DFT results

crystal, symmetry, system, functional, result
HgBeTe2, Cm, electrons, HSE06 + SOC, S at carrier concentration 1e+18 cm⁻³ and T = 600 K -567 uV/K; S at carrier concentration 1e+19 cm⁻³ and T = 600 K -375 uV/K; S at carrier concentration 1e+20 cm⁻³ and T = 600 K -205 uV/K; S at carrier concentration 1e+21 cm⁻³ and T = 600 K -72 uV/K
K₂VBr₂F₄, Fmmm, -, r2SCAN+U, phonon contribution to the Helmholtz free energy (T = 50 K) 37 meV/atom; phonon contribution to the Helmholtz free energy (T = 100 K) 32 meV/atom; phonon contribution to the Helmholtz free energy (T = 200 K) 11 meV/atom; phonon contribution to the Helmholtz free energy (T = 298 K) -20 meV/atom; phonon contribution to the Helmholtz free energy (T = 600 K) -157 meV/atom; phonon contribution to the Helmholtz free energy (T = 1000 K) -396 meV/atom